amorphous SiO2 surface bearing 4.1 OH groups per nm², reaction O-H* + Ru(tmm)(CO)3 → O-Ru(CO)3(tmm·H)* (Ru(tmm)(CO)3 = tricarbonyl(trimethylenemethane)ruthenium) at a full inhibitor layer of pivalic acid (bound by tBuCOOH + OH* → C5H9O2* + H2O; 2.8 per nm²), less one molecule per cell,, 1.45 nm² surface unit cell; r2SCAN+rVV10 (remark: an unconfirmed saddle; one patch of a glass that a learned potential made; the slab has a lower form); r‡(H–C) for the reacting atoms 1.26 Å; r‡(Ru–O) for the reacting atoms 2.95 Å; r‡(O–H) for the reacting atoms 1.45 Å; r‡(Ru–C) for the reacting atoms 2.57 Å
am-InGaZnO4, In atom (bonded to 5 O; 3.35 Å from the defect) at interstitial H (charge -1; as a hydroxyl; nearest metals Ga at 2.7 Å, In at 2.8 Å, In at 2.8 Å, Zn at 2.9 Å and In at 2.9 Å); r2SCAN meta-GGA (remark: not checked against measurements; a learned potential made the glass; it may ionize in a larger cell; metals trap two of the electrons, and in HSE06 such forms are almost never as stable as charge +1; without the cell's charged background, about 0.2 eV higher per unit of positive charge; with the core hole its sign may differ); initial-state In 1s core-level shift (CLS) from the mean In binding energy in the defect-free film -0.03 eV; In 1s binding energy shift without final-state effects, relative to the same atom in the absence of the defect -0.36 eV
reaction Ir(acac)3(g) + Al(CH3)3(g) → IrAl(s) + 6 C2H4(g) + 6 CO(g) + 3 H2(g), acac: acetylacetonate; ωB97M-V with measured sublimation enthalpies and rev-vdW-DF2's formation energy of the solid (remark: this method missed its lab check); ΔH_rxn(298 K) 6.71 eV
diamond cubic silicon in Fd-3m, interstitial H, total magnetic moment 0 μB for q = +1 and 1 μB for q = 0; HSE06 hybrid DFT (remark: one charge is never the lowest (negative U); from an extrapolated curve; such barriers missed their lab check, and real ones can be far lower); ΔEb for electron capture, q = +1 (classical, from potential energy curves along the configuration coordinate) 0.15 eV
aqueous-phase scission of the Si-C linkage by OH⁻ in the Si(OH)2F-CH3 cluster representing an organosilicate low-κ dielectric, 1 M etchant, 3 more waters treated explicitly, associative channel; ωB97M-V/C-PCM//B3LYP-D4 (remark: this method missed its lab check); free energy of the pre-reaction complex with respect to the isolated reactants at 25 °C -18.8 kJ mol⁻¹; first transition-state free energy with respect to infinitely separated reactants (silicon–oxygen bond formation and hydrogen transfer, 25 °C) 29.4 kJ mol⁻¹; Gibbs free energy change for forming the intermediate adduct from the separated reactants at 25 °C -4.2 kJ mol⁻¹; relative Gibbs energy of TS2 at 25 °C (Si-C cleavage and 2 H transfers, separated reactants = 0) 113.8 kJ mol⁻¹; relative free energy of the product complex (PC) at 25 °C, with the sum of the isolated reactants set to zero -108.1 kJ mol⁻¹
aqueous half-reaction [Cr(H2O)6]³⁺ + e⁻ ⇌ [Cr(H2O)6]²⁺; r2SCAN-D4/SMD//B3LYP-D4 with 12 explicit outer waters (remark: the method's mean absolute error on like measurements is 0.30 V); E° vs SHE -0.90 V
gaseous OsCp, name: (cyclopentadienyl)osmium; ωB97M-V//ωB97X-D3(BJ) (remark: not checked against measurements; a structure keeps a stray imaginary mode); adiabatic IE 6.03 eV; E(neutral) − E(anion) with both at the neutral equilibrium geometry 0.67 eV
AlMe2Cl adsorbed on amorphous HfO2 with 6.7 OH per nm², molecular adsorption, coverage 0.84 nm⁻²; RPA+rSE@PBEsol//r2SCAN+rVV10 (remark: not checked against measurements; one small patch, and a learned potential made the glass; counts from the monomer, though the vapour can be largely dimers); adsorption energy, negative when adsorption is favourable -2.05 eV
corundum (aluminium oxide), Al-site Sb, charge -3, spin 1/2, about C1 symmetry, nucleus: O with 3 Al at 1.78 to 1.86 Å and 1 Sb at 2.34 Å, 2.34 Å from the atom with the most spin; HSE06 hybrid DFT (remark: this charge is never the stable one); net p-electron spin within the atom's projector augmented-wave sphere 0.072 electrons
single W adatom on a pseudomorphic monolayer W film on Mo(110); transition-state theory on RPBE with r2SCAN+rVV10's prefactor (remark: not checked against measurements; the added element's arrangement is assumed); per-path rate constant for hopping in the lowest-barrier direction at 25 °C 0.0016 s⁻¹; per-path rate constant for hopping in the lowest-barrier direction at 100 °C 1.7 s⁻¹; per-path rate constant for hopping in the lowest-barrier direction at 250 °C 4600 s⁻¹; per-path rate constant for hopping in the lowest-barrier direction at 400 °C 370000 s⁻¹
the gas-phase dissociative electron attachment e⁻ + GaFI → GaF + I⁻; CCSD(T)//ωB97X-D3(BJ) (remark: not checked against measurements); thermochemical threshold Eth(0 K) -2.29 eV
ligand-exchange equilibrium [Si(OH)4] + C6H5NO2 ⇌ [Si(C6H4NO2)(OH)3] + H2O in water, ligand, in any protonation state: picolinate; DLPNO-CCSD(T)/CBS//B3LYP-D4 plus ωB97M-V/SMD solvation with no outer waters (remark: not checked against measurements, and ωB97M-V/SMD's mean absolute error on binding constants is 8.1 log units); common logarithm of the reaction equilibrium constant at 25 °C -3.4
the gas-phase dissociative electron attachment e⁻ + HfCp2(NH2)2 → HfCp2(NH2) + NH2⁻; PBE0-D3(BJ)//ωB97X-D3(BJ) (remark: not checked against measurements); thermochemical threshold Eth(0 K) 3.03 eV
reaction NH* + O* → OH* + N* on N-terminated ε-TaN(10-11); RPBE//rev-vdW-DF2 (remark: not checked against measurements); energy change of the surface reaction, each species adsorbed on its own 1.06 eV
gaseous C2HF5⁻, doublet, much stretched, anion of: pentafluoroethane; ωB97X-D3(BJ) (remark: the ion is at best metastable); minimum C-F distance 1.348 Å; minimum C-H distance 1.079 Å; carbon–carbon distance 1.462 Å
one Cu atom filling a single Si vacancy in the uppermost plane of the Co/Si-terminated CoSi (100) facet; rev-vdW-DF2 (remark: this method missed its lab check on pure metals; the clean slab may be magnetic); E_f(Cu_Si) with respect to solid Cu and Si 1.67 eV
wurtzite GaN with Sc on 16.7% of the cation sites, with the dopants confined to every second basal plane, stress-free, Ga40Sc8N48 cell; r2SCAN+rVV10 (remark: not checked against measurements); clamped static relative permittivity perpendicular to the c axis 10.22; c-axis static dielectric constant, strain-clamped 11.42
4H-silicon carbide, missing C atom complexed with antisite Si on the C sublattice, 4H polytype, charge +1, spin 1/2, on the quasi-cubic site of C and the quasi-cubic site of C, about C1 symmetry, nucleus: Si with 2 C at 1.89 Å and 2 Si at 2.20 to 2.56 Å, 3.2 Å from the atom with the most spin; HSE06 hybrid DFT (remark: the isotropic part lacks core polarization); smallest-magnitude principal value of the ²⁹Si hyperfine tensor -176 MHz; intermediate-magnitude principal value of the ²⁹Si hyperfine tensor -181 MHz; ²⁹Si principal hyperfine coupling constant of largest magnitude -210 MHz
beta-silicon nitride in P63/m, Si-site C; DD-RSH-CAM (remark: a charge may not be stable); transition level ε(0/-) measured from the VBM 4.87 eV; transition level ε(0/-) measured down from the CBM 2.01 eV; transition level ε(-/2-) measured from the VBM 4.93 eV; transition level ε(-/2-) measured down from the CBM 1.95 eV
Rh2Si in Pnma, (102) face, outer planes as cut: Rh/Rh/Rh/Rh at depths of 0.0/0.5/0.9/1.1 Å, axes: 5.5 × 3.9 × 7.4 Å; optB88-vdW//rev-vdW-DF2 (remark: not checked against measurements); vacuum work function 4.96 eV
bare Ru(0001), tris(tert-butoxy)(hydroxy)silane adsorbed, 1.01 nm² cell; r2SCAN+rVV10 (remark: crowded by its periodic images); energy change on adsorption of the intact molecule (negative if bound) -1.77 eV
bare Ir(111) facet, reaction Cl* + AlMe2* → AlMe2Cl (ligand's removal by a reducing agent's fragment; following AlMe2Cl → AlMe2* + Cl*; the grafted Al is bonded to three Ir of the surface), surface cell area 1.02 nm²; rev-vdW-DF2//r2SCAN+rVV10 (remark: not checked against measurements); forward reaction barrier, Ea,fwd 0.14 eV; reverse barrier height with respect to the products in their adsorbed state 0.25 eV; energetic span of the reaction path, desorption included (largest rise from any state to a later one) 1.98 eV
one additional F atom incorporated in an amorphous TiSi matrix, in one cell, at the highest saddle of the easiest endless path, with nearby atoms Ti 2.10, Ti 2.12, Ti 2.19, Si 2.28 Å away, without zero-point energy; RPBE on rescaled r2SCAN geometries (remark: not checked against measurements; a most stable site has a host atom moved to another place, and a lower one may have been missed; for H in metallic glasses such barriers are mostly above the measured ones; a learned potential made the glass); activation energy for diffusion Qd 1.78 eV
Pd2Al in Pnma, structure optimized with r2SCAN, axes chosen so that c > a > b; r2SCAN meta-GGA; ballistic-limit conductance per cross-sectional area, current crossing the (001) plane 0.641 ×10¹⁵ S/m²; ballistic-limit conductance per cross-sectional area, current crossing the (100) plane 0.465 ×10¹⁵ S/m²; ballistic-limit conductance per cross-sectional area, current crossing the (010) plane 0.609 ×10¹⁵ S/m²; ballistic-limit conductance per cross-sectional area, current crossing the (110) plane 0.566 ×10¹⁵ S/m²; ballistic-limit conductance per cross-sectional area, current crossing the (101) plane 0.517 ×10¹⁵ S/m²; ballistic-limit conductance per cross-sectional area, current crossing the (011) plane 0.651 ×10¹⁵ S/m²
the aqueous cleavage of the Si-O bond of Si(CH3)(OCH3)(CH2OC(O)(C(CH3)(=CH2)))-OCH3 by OH⁻, 3 further explicit waters, etchant at 1 mol/L, associative path; PBE0-D3(BJ)/SMD//B3LYP-D4 (remark: this method missed its lab check); largest free energy barrier at 25 °C measured from the reactants or any preceding minimum 62.4 kJ mol⁻¹; log10 of the reaction rate per bond in 1/s from the Eyring equation at 25 °C with 1 M etchant 1.9
Pt (111), bare, reaction MoCl5 → MoCl4* + Cl* at a full inhibitor layer of aniline (bound by aniline → aniline*; 1.8 per nm²), less one molecule per cell,, 10 Pa gas pressure, 1.67 nm² cell; transition-state theory on optB88-vdW//r2SCAN+rVV10 (remark: not checked against measurements; with estimated vibrations); Arrhenius activation energy at 400 °C, relative to the adsorbed state 0.18 eV; log10 of the first-order rate constant for reaction of the adsorbed species, in s⁻¹, at 400 °C 11.9; log10 of the forward turnover frequency in s⁻¹ at 400 °C, neglecting the reverse reaction 4.1
Ir-for-Mo substitution in a freestanding 2H-phase MoTe2 monolayer; r2SCAN+rVV10 (remark: not checked against measurements); neutral-state formation energy (reference phases: FCC Ir, BCC Mo) 1.69 eV
nitrogen incorporated in place of oxygen in an amorphous oxide of In, Ga and Zn in the atomic ratio 1:4:1, mean for 3 sites with 1 indium and 2 gallium next to the oxygen being replaced; HSE06 hybrid DFT (remark: a learned potential made the glass; not checked against measurements, and a related check on crystals missed; the RPA puts such levels lower in energy); transition level ε(+/-) measured down from the CBM 1.08 eV
gas-phase dissociative electron attachment e⁻ + GeMe2Et → GeMe2⁻ + C2H5; r2SCAN-D4//ωB97X-D3(BJ) (remark: not checked against measurements); thermochemical threshold Eth(0 K) 1.18 eV
the reaction Rh(EtCp)(chd)* + O* → Rh(cyclo[CH2CHCHCHCHCH])(EtCp)* + OH* on Rh(111), chd: 1,3-cyclohexadiene; r2SCAN+rVV10//rev-vdW-DF2 (remark: the same calculation in rev-vdW-DF2 missed its lab check; the slab's lower magnetic state isn't used); activation energy relative to the separately adsorbed reactants 1.25 eV
halite-structured Al0.67Sc0.33N with a cation-site Zn occupancy of 12.5% and compensating nitrogen vacancies making up 4.17% of the N sublattice, zero stress, one Al26Sc16Zn6N46 special quasirandom structure (SQS); r2SCAN+rVV10 (remark: the same calculation in HSE06 missed its lab check); calculated bandgap (counting any defect levels) 1.23 eV
Si(SiH3)3-F + OH⁻ (Si-F cleavage in water, cluster model of halogen-etched Si), 1 M etchant, 4 more waters treated explicitly, associative channel; ωB97M-V/SMD//B3LYP-D4 (remark: this method missed its lab check; the change with temperature is unreliable); largest free energy barrier at 80 °C measured from the reactants or any preceding minimum 23.5 kJ mol⁻¹; log10 of the reaction rate per bond in 1/s from the Eyring equation at 80 °C with 1 M etchant 9.4